crystal; space group; case; functional; result
Ra2TeH2; I4/mmm, #139; -; DFT-HSE06; V/N 29.3 Å³/atom
Co4Pd3; Immm; (100) surface, 6.5 Å film; DFT-r2SCAN; magnetic moment per atom 1.23 μB per atom
Ni5Pd3B4; Cm; -; MACE-MPA-0 (machine-learned potential); elastic Debye temperature θD 409.1 K
HfTaSe; P4/nmm, #129; -; HSE03; theoretical Eg 0.00 eV
Ta5Cu4Ge4 (101); I4/m, #87; t_film = 10.3 Å; DFT-PBEsol; work function φ 4.32 eV
Ta8Zn; -; (110) film, approx. thickness 14 Å, Zr instead of the outermost Ta; HISS; work function φ 4.58 eV
VCdI4; C2/m, #12; -; DFT (LDA); theoretical Eg 0.29 eV
ZrPt6Sn; P4/mmm, #123; W_Zr defect, substitution level 1/4; MACE-MPA-0 (machine-learned potential); energy of substitution 3.83 eV